A Zn atom (neighbours O at 1.98, 1.99, 2.01 and 2.18 Å; nearest metal Ga at 2.88 Å) in amorphous In-Ga-Zn oxide (In:Ga:Zn = 1:3:2) (defect-free, quenched sample 8) was studied in r2SCAN ΔSCF (remark: not checked against measurements; a learned potential made the glass), where its core-level Zn 2p binding-energy shift (relative to its element's mean in the defect-free film) equals 0.30 eV.